Within DFT (PBEsol), the (21-32)-twin boundary in AlB2-prototype TiB2 (remark: not checked against measurements) is found to have a work of separation of the interface of 4.49 J m-2.